Computed values

Calculations on a sheet of ScInSnF6 [P3] (2 layers) with r²SCAN+rVV10 (remark: doubtful) yield a cleavage energy Ecl of 0.37 J m-2. Calculations on a (11-20)-oriented surface of magnesium beryllium zinc telluride (MgBeZnTe₃) [P3m1, no. 156] (8.5 Å thin film) with DFT (r2SCAN) yield a γ_surf of 0.29 J m-2.